crystal; symmetry; system; theory; remark; result
TiC; Fm-3m; Ga_Ti center; RPBE on r2SCAN geometries; not checked against measurements; defect formation energy of dissolved Ga, chemical potentials fixed by bulk Ga and bulk Ti 5.44 eV
amino-functionalized (001) facet of monoclinic-phase HfO2, carrying 3.8 NH2 bridges and 3.8 OH bridges per nm²; -; "C atom (in C8H25HfN4; bonded to 3 H and N; one of 8 alike) of reacted Hf(NMe2)4 (turned into C8H25HfN4 (with H from the slab, on N and O)), 0.95 nm⁻² coverage"; HSE06 ΔSCF on r2SCAN+rVV10 geometries; "not checked against measurements; the surface is metastable, as it has a lower form; other products may be lower"; carbon 1s core-electron binding-energy shift relative to C bonded to 3 H and N in gaseous Hf(NMe2)4, averaged over 8 such atoms -1.32 eV
IrSi; Pnma; Au_i center; r2SCAN meta-GGA; "not checked against measurements; it pushes an atom of Ir off its site"; heat of solution of Au from bulk gold 2.79 eV
antipolar Pbca phase of ZrO2; -; on a (011) polar-phase template at -2% epitaxial strain, each phase in its own minimum-energy orientation; DFT-LDA; not checked against measurements; calculated VBM–CBM gap 3.83 eV
bare β-Ga2O3(010); -; "Cl atom (bonded to Mo, and to Ga of the surface; one of 2 alike) of intact adsorbed MoO2Cl2, coverage 0.73 per nm²"; r2SCAN on r2SCAN+rVV10 geometries; "the surface is metastable, as it has a lower form; at best metastable, as a reacted form is lower"; "ground-state q_Bader(Cl) -0.53 e; Bader charge of Cl with the core hole (hole charge included) 0.08 e; ΔN_Bader of the adsorbate (core-hole state minus ground state, overestimates charge transfer) 0.31; spread of the Cl 2p3/2 initial-state shifts across like atoms (highest minus lowest) 0.20 eV"
Si dangling bond (backed by two Si and one Ge) with added H near the interface of SiO2 on Si0.5Ge0.5(001) strained to Si; -; in the Si0.5Ge0.5, 0.8 Å away from interface 2; HSE06 hybrid DFT; "one site in one model; shallow levels aren't counted; a lower structure may be missing"; defect charge q stable over the whole Si0.5Ge0.5 bandgap 0.00 e
RuAl; Pm-3m; randomly distributed substitutional Zr on Al sites, concentration 24% on the aluminum sublattice, 11.8 per 100 sites overall; DFT (PBEsol); -; "RMS atomic displacement from lattice sites 0.08 Å; ε₁,max over all cells, relative to the perfect crystal at equal volume, ±2 points 0.1 %"
chlorine-terminated germanium (100) in the 2×1 reconstruction (one Cl at each end of every dimer); -; recoil ejection of Cl from the surface, Cl on top of the slab with 1 Cl-Ge bond to the surface, kicked 25° off the outward normal along a random unobstructed azimuth, 1.28 nm² lateral cell, 0 K; r2SCAN molecular dynamics; this method missed its lab check on differences between elements' cohesive energies; "minimum recoil kinetic energy needed to escape the surface 4.47 eV; threshold recoil energy normalized to the frozen-atom removal energy 1.27"
4H-SiC; P63mc; Sc_Si–F_i center, 4H polytype, charge -1, spin 1/2, on the quasi-cubic site of Si, about C1 symmetry, nucleus: C with 3 Si at 1.81 to 1.92 Å and 1 Sc at 2.26 Å, with the most spin; r2SCAN on HSE06 geometries; "this charge is never the stable one; in a test radical the isotropic part was over 25% off the all-electron value"; "isotropic ¹³C hyperfine coupling constant 101 MHz; dipolar part of the ¹³C hyperfine interaction, (A∥ − A_iso)/2 56.3 MHz"
hcp Ru (10-13)[1-210] symmetrical tilt grain boundary containing Ag; -; number of solute atoms per unit GB area = 1.5 nm⁻²; RPBE; the same calculation in r2SCAN missed its lab check; lowest segregation energy E_seg,min with respect to the most stable solute site in bulk Ru (negative if bound) -0.71 eV
protolytic elimination of HCl from Hf(OH)2Cl2 + H2O to form Hf(OH)3Cl in the gas phase; -; -; transition-state theory with Eckart tunneling on ωB97M-V//ωB97X-D3(BJ); this method missed its lab check on rates; "log10 per-collision reaction probability (HPL, 100 °C) -7.1; log10 per-collision reaction probability (HPL, 200 °C) -6.4; log10 per-collision reaction probability (HPL, 300 °C) -6.0; log10 per-collision reaction probability (HPL, 400 °C) -5.7"
a-InGaZnO (In:Ga:Zn = 1:1:2); -; "O atom (bonded to 3 In and 1 Zn; 2.90 Å from the defect) at interstitial H (charge -1; as a hydroxyl; nearest metals Zn at 2.2 Å, In at 2.4 Å, Zn at 2.4 Å, Zn at 2.7 Å and Zn at 3.0 Å)"; LAK on r2SCAN geometries; "such values missed their lab check; a learned potential made the glass; it may ionize in a larger cell; metals trap two of the electrons, and in HSE06 such forms are almost never as stable as charge +1"; C_Q(¹⁷O) -2.06 MHz
α-quartz SiO2; -; F_O–Hf_Si center, net spin moment: 1 μB for charge 0, 0 μB for charge -1, metastable defect configuration for charge 0; HISS; "one charge is never the lowest (negative U); it has rearranged away from the named sites; such values missed their lab check"; "vertical emission energy for recombination of a conduction band electron with the defect in charge state 0 0.51 eV; vertical photoionization energy for electron emission from charge state -1 5.91 eV; vertical emission energy for radiative hole capture at charge state -1 3.06 eV; vertical photoionization energy for hole emission from charge state 0 8.47 eV"
SiBr2I adsorbed on Mo/Si-terminated tetragonal MoSi2(110); -; -; RPBE//rev-vdW-DF2; the same calculation in rev-vdW-DF2 missed its lab check; ΔEf [HBr(g)/SiH4(g)/HI(g)/H2(g) reference] -3.20 eV
F/NH-terminated a-Si3N4 (4.3 F/nm², 4.3 NH/nm²); -; etch step (*N)2(*NH)SiF + COF2(g) → (*N)2SiF2 + *NH(COF) (COF2 breaking the Si-N back bond (to *NH)), at the Si atom initially bonded to one F (1.59 Å) and three N (1.69, 1.80, 1.84 Å), 1.69 Å bond cleaved, 1.16 nm² surface cell; rev-vdW-DF2//r2SCAN+rVV10; "r2SCAN+rVV10 missed its lab check on barriers; its edge-sharing tetrahedra may be unusually reactive; one patch of a glass that a learned potential made; one site of one small amorphous model; the path runs on past a lower adduct; the surface is metastable, as it has a lower form"; "E(TS) − E(adsorbed reactants) 1.71 eV; transition state energy ETS referenced to the free reactants 1.37 eV; reverse activation energy from an intermediate 0.94 eV; ΔE‡_overall (maximum of Ej − Ei with state j after state i) 1.71 eV"
a-InGaZnO (In:Ga:Zn = 10:1:1); -; "O atom (bonded to 2 In and 1 Ga; 3.40 Å from the defect) at an O vacancy (charge +2; the missing O was bonded to 2 In and 1 Zn; nearest metals Zn at 1.7 Å, In at 2.5 Å, In at 2.6 Å, In at 3.4 Å and In at 3.5 Å)"; r2SCAN meta-GGA; "such values missed their lab check; a learned potential made the glass"; "C_Q(¹⁷O) 4.66 MHz; electric-field-gradient (EFG) asymmetry η 0.54"